First-principles data

* H-transfer step from adsorbed CH3C to the Ir(211) surface, CH3C* → CH2C* + H*: optB88-vdW//rev-vdW-DF2 (remark: the same calculation in rev-vdW-DF2 missed its lab check) transition-state energy relative to the adsorbed reactant 0.68 eV
* dissociation of adsorbed cyclo[C(CH2CH3)(O)CHCHCHCH] into adsorbed EtCp and adsorbed O on the Ru(0001) surface: r²SCAN+rVV10//rev-vdW-DF2 (remark: the same calculation in rev-vdW-DF2 missed its lab check) transition-state energy relative to the adsorbed reactant 0.13 eV
* reaction (Cp)* → cyclo[CCHCHCHCH]* + H* on Rh(111) precovered with 9.9 O per nm², 1.01 nm² cell: optB88-vdW//rev-vdW-DF2 (remark: the same calculation in rev-vdW-DF2 missed its lab check on clean surfaces' barriers; the layer rearranges into a higher form than its reference, and a lower one may exist; the search may have missed a lower arrangement of the layer) transition-state energy relative to the adsorbed reactant 1.58 eV, ETS − E(separately adsorbed products) 0.32 eV, ΔETS relative to the clean surface (gas-phase reference for both) 1.70 eV
* N2* → 2 N* on Mo(111): optB88-vdW//rev-vdW-DF2 (remark: the same calculation in rev-vdW-DF2 missed its lab check) transition-state energy relative to the adsorbed reactant 0.15 eV, ETS relative to the gas-phase reactant -1.11 eV